First-principles data

Calculations on NaRuF6 [R-3] with r²SCAN+SOC yield a largest on-site spin moment of 2.184 μ_B and a maximum on-site orbital magnetic moment (absolute value) of 0.032 μ_B. When Bi (R-3m) is measured, the shear modulus is 12 GPa (cast), the Young's modulus is 32 GPa (rhombohedral), the C11 is 63.4 GPa (α-As type), the C12 is 24.88 GPa (single crystal, 298 K, adiabatic), the C13 is 24.7 GPa (trigonal, single crystal, 298 K, adiabatic) and the C33 is 37 GPa (trigonal, single crystal, 298 K). With PET-OMAD-S (machine-learned potential), we obtain for rhombohedral Bi [R-3m, #166] a Voigt–Reuss–Hill shear modulus of 14.36 GPa, a VRH Young's modulus of 37.79 GPa, a c<sub>11</sub> of 61.79 GPa, a c<sub>12</sub> of 24.41 GPa, a c<sub>13</sub> of 25.74 GPa and a c<sub>33</sub> of 39.55 GPa.